Ru(EtCp)2 adsorbed on Ru(0001) precovered with 7.5 O per nm², 1.59 nm² cell; rev-vdW-DF2 (remark: this method missed its lab check on clean surfaces); adsorption energy (negative if bound): -1.32 eV; change in adsorption energy from the clean surface (positive if weaker): 0.13 eV
Br⁻ production by DEA to gas-phase RuO<sub>2</sub>Br with RuO<sub>2</sub> as the neutral fragment; CCSD(T)//ωB97X-D3(BJ) (remark: not checked against measurements; some of this molecule's thresholds have a large triples correction); thermochemical threshold energy at 0 K: -0.45 eV
In-site-doped InAs (F-43m) with 5.6×10²⁰ Sn atoms per cm³ (3.12% of that sublattice), periodic doping, neutral charge state, lattice vectors held at pristine r2SCAN+rVV10 values, SOC off; HSE06 on r²SCAN geometries (remark: this method missed its lab check; the sampled k-points may miss some valleys); rise of the absorption edge (undoped host with as many electrons in jellium): 1.449 eV; optical effective mass (undoped host with as many electrons in jellium): 0.228 m_e; unscreened plasma energy (undoped host with as many electrons in jellium): 1.83 eV
Hg<sub>3</sub>Zr (#221), r2SCAN-relaxed structure; DFT-r2SCAN (remark: the lattice has imaginary phonons at 295 K in one or more functionals); mean Fermi velocity: 5.23 ×10⁵ m/s
the gas-phase ion-pair formation e⁻ + MoCp2(OMe) → MoCp2⁺ + OCH3⁻ + e⁻; PBE0-D3(BJ)//ωB97X-D3(BJ) (remark: not checked against measurements); thermochemical threshold energy at 0 K: 6.96 eV
a free-standing (111) film of 3 cation layers cut from polar orthorhombic (Pca21) ZrO2, polar axis c, with 4 H2O taken up on each face and 1 × (H⁺ taken off on the positive face and H⁺ added on the negative face) per 46 Å² cell; HSE06 on r²SCAN+rVV10 geometries (remark: not checked against measurements; some molecules are loosely bound and turn easily; sensitive to the arrangement of H); vacuum level at the polarization's positive face minus that at its negative face: 0.64 eV; change in ionisation energy from the bare film (from the bulk band edge, mean of both faces): -1.47 eV
Si2N2O (Cmc21), F on O's site next to a vacancy of N, charge -1, spin 1/2, about C1 symmetry, nucleus: Si with 1 F at 1.68 Å, 2 N at 1.82 Å and 1 Si at 2.51 Å, with the most spin; DFT-HSE06 (remark: the isotropic part lacks core polarization); isotropic ²⁹Si hyperfine coupling a: -260 MHz; axial ²⁹Si hyperfine coupling b (A∥ = a + 2b): -28.9 MHz
bare Cu(100), ordered monolayer of the phosphonic acid C6H7O3P (R-PO(OH)2 → RPO3* + H2, R = phenyl), 4.51 molecules per nm², 2 per cell; BEEF-vdW on rev-vdW-DF2 geometries (remark: not checked against measurements); reaction energy per molecule (from the uncoated surface and the gas, negative if favourable): -0.76 eV; work function of the uncoated surface: 4.73 eV
N vacancy in a stack of monoclinic HfO2(010) between TiN(001) electrodes with 3.7 more O per nm², located in the electrode at a distance of 4.2 Å from interface #1, CN = 6 (Ti), areal concentration 9.4×10¹³ cm⁻²; DFT-PBEsol (remark: one site in one model; includes a wider rearrangement of the stack; only its sign was checked against measurements); shift of the electron barrier (positive if the effective work function rises): 0.09 eV
the reaction CH3N(CH2)CH3* → CH3N(CH2)CH2* + H* on Al/Rh-terminated RhAl(110); rev-vdW-DF2 (remark: not checked against measurements); reaction energy (each species adsorbed separately): -0.05 eV
an isolated pair of neutral Ge and Hf atoms, lowest electronic state found, head-on collision, by centre-of-mass energy; scalar-relativistic Hartree-Fock (remark: not checked against measurements; lacks spin-orbit coupling, which matters here); distance of closest approach (at 1 eV): 2.060 Å; distance of closest approach (at 3 eV): 1.942 Å; distance of closest approach (at 10 eV): 1.681 Å; distance of closest approach (at 30 eV): 1.418 Å; distance of closest approach (at 100 eV): 1.131 Å
SiCl4 adsorbed on bare GaP(110), coverage 0.80 per nm², intact; r²SCAN+rVV10 (remark: at best metastable, as a reacted form is lower in r2SCAN+rVV10); net Bader charge on the adsorbate: -0.01 e; vacuum level shift on adsorption: -0.39 eV